Computed values

Zr2NbRu (P4/mmm)
functional: r2SCAN meta-GGA
reflectance (450 nm): 52 %
reflectance (550 nm): 54 %
reflectance (633 nm): 56 %
reflectance (650 nm): 58 %

Ba2Ta5O9 (P4/mmm)
functional: r2SCAN meta-GGA
daylight through a 10 nm film: 55 %
width of hyperbolic range: 0.55 eV
mean interband ε2 from 800 to 2500 nm: 7.3

PrBi₂O₄Br (P4/mmm, #123)
functional: r2SCAN meta-GGA
hole mass (in the ab plane): 1.1 m_e
hole mass (along c): 1.3 m_e

Mg₆RhIr (Pmm2, #25)
functional: r2SCAN meta-GGA
shear modulus: 26.9 GPa
Young's modulus: 72.8 GPa
Poisson ratio: 0.35
density: 5.33 g/cm³
hydrostatic bulk modulus: 81.9 GPa
universal anisotropy index: 1.6

Y₂CuAg (P4/mmm, #123)
functional: r2SCAN meta-GGA
colour CIELAB (L*): 71
colour CIELAB (a*): 3
colour CIELAB (b*): 6
colour CIELAB (C*): 7

Zr₂OsPtSb₂ (I4̄2d, #122)
functional: r2SCAN meta-GGA
mean Bader basin volume (Zr): 14.7 Å³
mean Bader basin volume (Os): 24.7 Å³
mean Bader basin volume (Pt): 25.3 Å³
mean Bader basin volume (Sb): 24.6 Å³

InIrSe₃ (R3̄, #148)
functional: r2SCAN+rVV10
distance to the next valence band: 0.22 eV

NiSb(PO₄)₂ (P2₁/m, #11)
functional: r2SCAN+U
mean Bader basin volume (Ni): 9.6 Å³
mean Bader basin volume (Sb): 12.7 Å³
mean Bader basin volume (P): 2.8 Å³
mean Bader basin volume (O): 14.5 Å³

Cu4SiP10 (R3m)
functional: r2SCAN meta-GGA
electrons per atom (filled shells, Cu 3d): 9.7
band centre from the Fermi level (filled shells, Cu 3d): -3.29 eV
electrons per atom (filled shells, Si 3p): 2.6
band centre from the Fermi level (filled shells, Si 3p): -4.42 eV
electrons per atom (filled shells, P 3p): 3.5
band centre from the Fermi level (filled shells, P 3p): -4.90 eV

PuWB₄ (Pbam, #55)
functional: r2SCAN meta-GGA
largest spin moment within a sphere: 4.35 μB
best other order less best altermagnet: -47 meV per magnetic atom

Ru₆Ga₅Sb (Immm, #71)
functional: r2SCAN meta-GGA
interband ε2 (3 eV): 12
interband ε2 (5 eV): 5.6

BaTi₃Bi₄ (Fmmm, #69)
functional: r2SCAN+rVV10
states at the Fermi level per eV per atom of its element (Ba 5d): 0.10
states at the Fermi level per eV per atom of its element (Ti 3d): 0.66
states at the Fermi level per eV per atom of its element (Bi 6s): 0.004
states at the Fermi level per eV per atom of its element (Bi 6p): 0.12

Ti₈CoNi₃ (P4/mmm, #123)
functional: r2SCAN meta-GGA
largest spin moment within a sphere: 1.23 μB

LiScNiGe (F4̄3m, #216)
functional: r2SCAN meta-GGA
electrons per atom (filled shells, Ge 4p): 3.6
band centre from the valence band top (filled shells, Ge 4p): -3.07 eV

YMnRu (Imma, #74)
functional: r2SCAN meta-GGA
energy of formation: -0.29 eV/atom

C₁₆H₁₄F₂O₃S (P1, #1)
functional: r2SCAN+rVV10
electrons per atom (filled shells, C 2p): 2.7
band centre from the valence band top (filled shells, C 2p): -5.06 eV
electrons per atom (filled shells, H 1s): 0.7
band centre from the valence band top (filled shells, H 1s): -5.52 eV
electrons per atom (filled shells, O 2p): 4.5
band centre from the valence band top (filled shells, O 2p): -3.23 eV

NbVGaC (P6₃mc, #186)
functional: r2SCAN meta-GGA
plasma frequency: 4.02 eV
rms Fermi velocity: 3.79 ×10⁵ m/s
resistivity times mean free path: 12.9 ×10⁻¹⁶ Ω m²
lowest plasma frequency: 2.64 eV
highest plasma frequency: 4.56 eV
resistivity times mean free path along best axis: 10.5 ×10⁻¹⁶ Ω m²

Na2Ba6Ru2V2O17 (P63/mmc)
functional: r2SCAN meta-GGA
mean spins with what they induce (Ru): 2.81 μB

La₃AsS₆ (Cmc2₁, #36)
functional: r2SCAN+rVV10
energy of formation: -1.90 eV/atom

CsRb₂K₃F₆ (C2/m, #12)
functional: r2SCAN shifted to the HSE06 gap
refractive index at long wavelengths: 1.44
electronic permittivity: 2.07
refractive index at 589 nm: 1.44
birefringence at long wavelengths: 0.002
birefringence at 589 nm: 0.002
Abbe number: 90

RbLaPuBr₆ (P3̄1c, #163)
functional: r2SCAN+rVV10
magnetisation: 0.19 T

V₅Mn₄Ir (P4/mmm, #123)
functional: r2SCAN meta-GGA
wavelength (dip in reflectance): 460 nm
reflectance (dip in reflectance): 49 %

HfZr₂Pd₄As₄ (Pm, #6)
functional: r2SCAN meta-GGA
remark: metallic, and in good metals electrons carry most of the heat
bulk over shear modulus: 2.41
longitudinal sound speed: 4.82 km/s
transverse sound speed: 2.49 km/s
mean sound speed: 2.79 km/s
Debye temperature: 316 K
minimum lattice thermal conductivity: 0.79 W/(m K)

Sr₃Se₂S (P3̄m1, #164)
functional: HSE06 hybrid DFT
theoretical least direct gap: 3.71 eV
theoretical band gap with spin-orbit coupling: 2.98 eV
theoretical least direct gap with spin-orbit coupling: 3.61 eV